First-principles data

transition-state theory on rev-vdW-DF2//r²SCAN+rVV10 predicts that the reaction PH2(tBu) → C4H10P* + H* (by P-H scission, with the H going to the surface's O, opening one of the surface's Si-O bonds; PH2(tBu) = (tert-butyl)phosphine) on amorphous SiO2 with 4.1 OH per nm² (1.45 nm² cell, gas at 10 Pa) (remark: this method missed its lab check on sticking probabilities; a lower path may exist; one patch of a glass that a learned potential made; the slab has a lower form; with estimated vibrations) has an E_a(from adsorbed state, 250 °C) in the Arrhenius rate law of 2.36 eV, a base-10 logarithm of the unimolecular rate constant from the adsorbed state in s⁻¹ at 250 °C of -11.6, a log10(k_−1/s⁻¹) for the reverse step at 250 °C of 2.9 and a log10(forward TOF / s⁻¹) at 250 °C, without the back reaction of -17.2.
transition-state theory on rev-vdW-DF2//r²SCAN+rVV10 gives the reaction [C4H11O3Si]* + Ru(tmm)(CO)3 → [C4H11O3Si]Ru(tmm)(CO)2* + CO (Ru(tmm)(CO)3 = tricarbonyl(trimethylenemethane)ruthenium) at a full inhibitor layer of butyltrihydroxysilane (bound by Si(nBu)(OH)3 + NH2* → SiC4H11O3* + NH3; 3.4 per nm²), less one molecule per cell, on amorphous Si3N4 film surface with NH2 and NH site densities of 4.3 and 4.3 nm⁻², respectively (supercell area 1.16 nm², p_gas = 10 Pa) (remark: not checked against measurements; its edge-sharing tetrahedra may be unusually reactive; one patch of a glass that a learned potential made; the reference layer relaxed to a lower form; the slab has a lower form; with estimated vibrations) an E_a(from adsorbed state, 250 °C) in the Arrhenius rate law of 1.84 eV, a base-10 logarithm of the unimolecular rate constant from the adsorbed state in s⁻¹ at 250 °C of -4.3, a log10(k_−1/s⁻¹) for the reverse step at 250 °C of 9.8 and a log10 of the reaction probability at 250 °C of -16.8.
transition-state theory on rev-vdW-DF2//r²SCAN+rVV10 gives the reaction Ru(tmm)(CO)3 → Ru(tmm)(CO)2* + CO* (Ru(tmm)(CO)3 = tricarbonyl(trimethylenemethane)ruthenium) at a full inhibitor layer of butanethiol (bound by BuSH → C4H9* + S* + ½ H2; 2.7 per nm²) on W(110) (clean surface) (supercell area 1.48 nm², p_gas = 10 Pa) (remark: not checked against measurements; the inhibitors move aside, over an unknown barrier; with estimated vibrations) an E_a(from adsorbed state, 250 °C) in the Arrhenius rate law of 0.52 eV, a base-10 logarithm of the unimolecular rate constant from the adsorbed state in s⁻¹ at 250 °C of 5.4, a log10(k_−1/s⁻¹) for the reverse step at 250 °C of 3.6 and a log10(forward TOF / s⁻¹) at 250 °C, without the back reaction of -4.2.